Formula	System	Method	Remark	Result
low-cristobalite SiO2(101) with 4.9 F per nm²	ligand transfer F* + SnCl4 → Cl* + SnFCl3, which hands Cl to a top Si atom (originally bonded to 3 O and 1 F), in-plane supercell area: 1.63 nm2	r²SCAN+rVV10	-	Bader charge of the reacting Si atom at the transition state 3.31 e; Bader charge of the reacting F atom at the transition state -0.82 e; Bader charge of the reacting Sn atom at the transition state 2.19 e; Bader charge of the reacting Cl atom at the transition state -0.65 e
bare β-Si3N4(0001)	reaction ZrCp(NMe2)3 → Zr(C5H5)(NMe2)2* + NMe2* (dissociative adsorption), computational cell spanning 1.50 nm^2	r²SCAN+rVV10	charges from the smooth valence density	Bader charge on the reacting Si atom in the transition state 3.05 e; Bader charge on the reacting Zr atom in the transition state 2.25 e